Computed values

Formula, Space group, System, Method, Remark, Substitution energy [eV]
MgV2O4, No. 141, "Ru-for-vanadium substitution (Ru_V), site fraction 1/8", HSE06, doubtful: it includes the strain energy of another functional's geometry, 4.6
LiSrP, P-6m2, "La substituting for Sr, 1 in 8", r2SCAN, -, 0.0
GaBPSb, No. 156, "Sn-for-P substitution (SnP), site fraction 1/9", r2SCAN-L, doubtful, 2.2
KAg3ZrSe4, P-43m, "S substituting for Se, 1 in 16", optB86b-vdW, doubtful: it includes the strain energy of another functional's geometry, -0.4
SnGe2STe2, No. 156, "Pb-for-Ge substitution (PbGe) (next to 3 S and 3 Te), site fraction 1/8", N12, -, -0.4
Hf2Ge, I4/mcm, "Pt substituting for Ge, 1 in 8", PET-OMat-S (machine-learned potential), -, 0.0
CaMgY2, No. 99, "Zr-for-Ca substitution (ZrCa), site fraction 1/8", SG4, -, 0.8
Mg3HfIn4, No. 12, "Zn-for-In substitution (ZnIn), site fraction 1/16", r2SCAN, -, 0.1
SrMg2Pt, No. 160, "Fe-for-Pt substitution (FePt), site fraction 1/8", PBEsol, -, 3.5
Ag2CdSiS2Se2, No. 5, "Te-for-Se substitution (TeSe), site fraction 1/8", mBEEF, doubtful: it includes the strain energy of another functional's geometry, 0.5
CaCuIn2, No. 63, "Sr-for-Ca substitution (SrCa), site fraction 1/8", r2SCAN+SOC, doubtful: it includes the strain energy of another functional's geometry, 0.2
stannite Cu2CdSnSe4, I-42m, "P substituting for Se, 1 in 16", PET-MAD-S 1.6+D3(BJ) (machine-learned potential), -, 0.9
L12 TiCo3, -, "Pd-for-Co substitution (PdCo), site fraction 1/24", r2SCAN, doubtful, -0.4
La2Ir4NiGe3, P-4m2, "In substituting for Ir (site 1 of 3), 1 in 12", r2SCAN, -, 1.9
Ba2AuCu3As4, No. 21, "Zn-for-As substitution (ZnAs) (site 1 of 3), site fraction 1/12", HSE06, -, 0.4
RhAl3, No. 136, "Ir-for-Rh substitution (IrRh), site fraction 1/8", HSE06, -, 0.1
Ta2Ru, No. 164, "Pt-for-Ru substitution (PtRu), site fraction 1/12", BEEF-vdW, -, 0.4
ordered In0.25Ga0.75Te0.25Se0.75, No. 156, "Sb-for-Se substitution (SbSe) (site 2 of 3), site fraction 1/12", HSE06+D3(BJ), doubtful: it includes the strain energy of another functional's geometry, 1.9
φ-AgIn2, I4/mcm, "Ti substituting for In, 1 in 16", MACE-MPA-0 (machine-learned potential), -, 0.7
Ti3MoRh2, No. 164, "Ru-for-Rh substitution (RuRh) (next to 8 Ti), site fraction 1/12", r2SCAN+SOC, doubtful: it includes the strain energy of another functional's geometry, 0.2
ordered Mg0.125Cd0.125Zn0.75S, No. 111, "Hg-for-Zn substitution (HgZn) (site 1 of 3), site fraction 1/12", r2SCAN+rVV10, -, 1.5
polonium(IV) iodide, No. 2, "Br-for-I substitution (BrI) (2-fold site), site fraction 1/24", PET-MAD-S 1.6+D3(BJ) (machine-learned potential), -, -0.2
V5S8, C2/m, "Co substituting for V (site 1 of 3), 1 in 10", r2SCAN+rVV10, -, 2.2
Hf2Ta3Ge4, No. 14, "Sb-for-Ge substitution (SbGe) (next to 1 Ge, 4 Hf and 4 Ta), site fraction 1/16", r2SCAN-L, doubtful: it includes the strain energy of another functional's geometry, 1.4
L12 VCo3, -, "W-for-Co substitution (W_Co), site fraction 1/24", N12, -, 1.0
Cu2ZnSiS4, Pmn21, "Sb substituting for Si, 1 in 4", HSE06, -, 2.9
CdZn3Se2Te2, P3m1, "Hg substituting for Cd, 1 in 4", SevenNet-0 (machine-learned potential), -, 0.7
Mo2Ga2C, No. 194, "Zn-for-Mo substitution (ZnMo), site fraction 1/16", PBEsol, doubtful, 1.7
InGaAlN3, Cc, "Hg substituting for In, 1 in 6", LDA, doubtful: it includes the strain energy of another functional's geometry, 3.5
ordered Sn0.375Ge0.625Se0.125Te0.875, No. 1, "Al-for-Ge substitution (AlGe) (site 5 of 5), site fraction 1/10", HSE06, doubtful: it includes the strain energy of another functional's geometry, -0.1
rhombohedral bismuth(III) telluride, No. 166, "Si-for-Te substitution (SiTe) (6-fold site), site fraction 1/21", LDA, -, 2.5
ordered Sn0.0625Ge0.75Si0.1875, No. 6, "B-for-Ge substitution (BGe) (site 9 of 12), site fraction 1/24", MACE-MPA-0 (machine-learned potential), -, 1.2